Calculations on AuBaLa in Cmcm, no. 63 with DFT (r2SCAN) yield an average net Bader charge per Ba atom of 1.12 e, an average net Bader charge per La atom of 0.45 e and an average net Bader charge per Au atom of -1.57 e.

Calculations on Ag<sub>2</sub>Mg<sub>10</sub>Y in Fmmm, no. 69 with DFT (r2SCAN) yield an average net Bader charge per Y atom of 1.37 e, an average net Bader charge per Mg atom of 0.86 e and an average net Bader charge per Ag atom of -2.82 e.

With DFT (r2SCAN), we obtain for Fe<sub>3</sub>MnZr<sub>2</sub> in P6<sub>3</sub>/mmc, no. 194 an average net Bader charge per Zr atom of 1.28 e, an average net Bader charge per Mn atom of -0.41 e and an average net Bader charge per Fe atom of -0.71 e.

With r2SCAN+rVV10, we obtain for C12H4O2S5 in P-1 an average net Bader charge per C atom of -0.15 e, an average net Bader charge per H atom of 0.12 e, an average net Bader charge per O atom of -1.36 e and an average net Bader charge per S atom of 0.82 e.

With r2SCAN+rVV10, we obtain for C<sub>16</sub>H<sub>6</sub>F<sub>4</sub>N<sub>4</sub> in P2<sub>1</sub>/c, no. 14 an average net Bader charge per C atom of 0.28 e, an average net Bader charge per H atom of 0.26 e, an average net Bader charge per N atom of -0.84 e and an average net Bader charge per F atom of -0.68 e.

With DFT (r2SCAN), we obtain for Sr4Ca4Mg in I4/mmm an average net Bader charge per Sr atom of 0.87 e, an average net Bader charge per Ca atom of -0.32 e and an average net Bader charge per Mg atom of -2.18 e.

With r2SCAN+U, we obtain for NiFeTa4O12 in Cmmm an average net Bader charge per Ni atom of 1.40 e, an average net Bader charge per Fe atom of 1.54 e, an average net Bader charge per Ta atom of 3.06 e and an average net Bader charge per O atom of -1.27 e.

With DFT (r2SCAN), we obtain for Zr2AuIn in P4/mmm an average net Bader charge per Zr atom of 1.16 e, an average net Bader charge per Au atom of -1.43 e and an average net Bader charge per In atom of -0.89 e.